Task: estimate the HSE result for a P-for-N substitution in LaVN2 in P31, No. 144 (sublattice concentration 1/18).
Answer: electronic DOS in a window of about ±0.4 eV centered on the Fermi energy 0.444 states/eV per atom

Task: estimate the r²SCAN result for a Pb-for-As substitution (4-fold site) in La2MnIr4As3 in C222, No. 21 (sublattice concentration 1/9) (remark: not the ground state).
Answer: substitutional energy 1.62 eV

Task: estimate the optB86b-vdW result for ScMnGe in P4/nmm, No. 129 (remark: doubtful: it includes the strain energy of another functional's geometry).
Answer: ΔE_f -0.57 eV/atom

Q: What does HSE give for a Bi-for-Si substitution in barium disilicide (BaSi2) in P4332, No. 212 (sublattice concentration 1/32) (remark: doubtful)?
A: The calculated E_gap (HOMO-LUMO) is 0.073 eV.

Q: What does GGA-PBEsol give for Na2Cu2CrTe4 (0 1 0) in C2/m, No. 12 (4.0 Å thin film)?
A: The vacuum work function is 4.75 eV.

Task: estimate the r²SCAN result for Ba3Cu6Si2Ge in C2/m, No. 12.
Answer: mean interatomic distance between silicon and its 6 nearest neighbouring atoms 2.429 Å and mean interatomic distance between germanium and its 6 nearest neighbouring atoms 2.471 Å

Q: What does HSE give for an In-for-Pd substitution in MoPd2 in I4/mmm, No. 139 (sublattice concentration 1/18)?
A: The electronic DOS in a window of about ±0.4 eV centered on the Fermi energy is 0.568 states/eV per atom.

Q: What does GGA-PBEsol give for Ba4Cu4Co2O4SeS3 in Amm2?
A: The ΔE_f is -1.36 eV/atom.

Q: What does r²SCAN give for a Cl-for-S substitution (site 2 of 3) in Hg2Zn4S3Se3 in P1, No. 1 (sublattice concentration 1/6)?
A: The unit-cell parameter a is 3.981 Å, the unit-cell edge length b is 6.680 Å, the lattice parameter c is 10.84 Å, the average distance from the impurity site to the 4 nearest atoms is 2.692 Å and the per-atom volume change ΔV/V_0 is 2.340 %.

Q: What does HSE give for a Sn-for-Al substitution (site 2 of 2) in ScAl2B3N6 in Cm, No. 8 (sublattice concentration 1/6)?
A: The substitutional energy is 6.49 eV.

Q: What does SG4 give for C14 Laves phase Na2Ba?
A: The electronic DOS in a window of about ±0.4 eV centered on the Fermi energy is 0.853 states/eV per atom.

Task: estimate the GGA-PBEsol result for Ca4AuZn in P4/mmm, No. 123.
Answer: elastic stiffness c33 43.33 GPa, elastic stiffness c44 15.48 GPa, Poisson's ratio (Hill) 0.273, longitudinal wave velocity of the polycrystalline aggregate 3.518 km/s, transverse acoustic velocity v_T in polycrystalline form 1.965 km/s and elastic Debye temperature θ_D 212.6 K

Task: estimate the PET-OMat-S (machine-learned potential) result for HfMo2N3 in P6322.
Answer: bulk elastic modulus 296 GPa

Q: What does GGA-PBEsol give for neutral Ru on the P site in CaRuFeP2 in I-4m2, No. 119 (25 atoms/cell)?
A: The electronic DOS in a window of about ±0.4 eV centered on the Fermi energy is 0.661 states/eV per atom, the spin polarization near the Fermi level is -7.06 %, the net magnetic moment of the simulation cell (spin only) is 1.784 μ_B and the maximum site-projected spin moment is 0.745 μ_B.

Q: What does LDA give for the neutral Cu vacancy in Na2CuAs in Cmcm, No. 63 (32-atom supercell, elemental reference states) (remark: doubtful: it includes the strain energy of another functional's geometry)?
A: The formation enthalpy is 1.00 eV.

Task: estimate the r2SCAN+rVV10 result for a Mo-for-Cu substitution in L10 AuCu (sublattice concentration 1/16).
Answer: substitutional energy 1.97 eV

Task: estimate the rev-vdW-DF2 result for a 2D slab of W3MoS8 in Pm, No. 6 (2-layer) (remark: doubtful).
Answer: electron band mass 0.52 mₑ

Q: What does SOGGA give for HfZn8 in I4/mmm?
A: The electronic DOS in a window of about ±0.4 eV centered on the Fermi energy is 0.353 states/eV per atom.

Task: estimate the PET-OMAD-S (machine-learned potential) result for Ba8Te2SeSI4 in Immm.
Answer: ΔE_f -1.69 eV/atom

Q: What does LDA give for In7P2As2Sb3 in I-4m2?
A: The calculated E_gap (HOMO-LUMO) is 0.000 eV.

Task: estimate the TM result for PtAu3 (1 1 0) in Pmmm, No. 47 (9.3 Å thin film).
Answer: electronic DOS in a window of about ±0.2 eV centered on the Fermi energy 0.434 states/eV per atom

Task: estimate the r²SCAN result for the neutral Zr vacancy (site 1 of 2) in ZrCuGa in P-6m2, No. 187 (36 atoms/cell).
Answer: avg. 1NN radial relaxation around the defect (+ outward, − inward) -0.025 Å and maximum host-atom displacement 0.135 Å

Task: estimate the r²SCAN result for neutral Ga on the Pd site in PdGa4Al in I4/mcm, No. 140 (24 atoms/cell).
Answer: avg. 1NN radial relaxation around the defect (+ outward, − inward) 0.062 Å and maximum host-atom displacement 0.078 Å

Q: What does r²SCAN give for a S-for-P substitution in Rb2Mg3GeP4 in C222, No. 21 (sublattice concentration 1/16) (remark: doubtful)?
A: The calculated largest E_g near the Fermi energy is 0.574 eV.

Q: What does GGA-PBEsol give for Cr6N2AsP in I-42m, No. 121 (remark: doubtful)?
A: The calculated band gap E_g is 0.00 eV.

Q: What does r²SCAN give for GeSi8C (11-20) in R3m, No. 160 (3.7 Å thin film)?
A: The calculated band gap E_g is 0.74 eV.

Task: estimate the HSE result for a Pd-for-Ag substitution in AgAl7 in Fm-3m, No. 225 (sublattice concentration 1/4) (remark: doubtful: it includes the strain energy of another functional's geometry).
Answer: substitutional energy -1.99 eV

Q: What does r²SCAN give for a vanadium-for-Mo substitution in TiMoAl4 in I-4m2, No. 119 (sublattice concentration 1/4)?
A: The unit-cell parameter a is 3.899 Å, the lattice parameter c is 24.03 Å, the average distance from the impurity site to the 12 nearest atoms is 2.775 Å and the per-atom volume change ΔV/V_0 is -0.366 %.

Q: What does GGA-PBEsol give for RuNbO4 (1 0 0) in P-421m, No. 113 (4.8 Å thin film)?
A: The electronic DOS in a window of about ±0.2 eV centered on the Fermi energy is 0.234 states/eV per atom.

Q: What does GGA-PBEsol give for CaRhP (1 1 0) in I41md, No. 109 (10.2 Å thin film)?
A: The surface energy is 1.19 J m-2.

Task: estimate the GGA-PBEsol result for CaMgZn2Al in I-4m2.
Answer: V/N 20.2 Å^3/atom

Q: What does r²SCAN give for a P-for-N substitution in perovskite LaZrNO2 (sublattice concentration 1/8)?
A: The unit-cell parameter a is 5.776 Å, the unit-cell edge length b is 8.720 Å, the lattice parameter c is 5.744 Å, the average distance from the impurity site to the 4 nearest atoms is 2.675 Å and the per-atom volume change ΔV/V_0 is 2.717 %.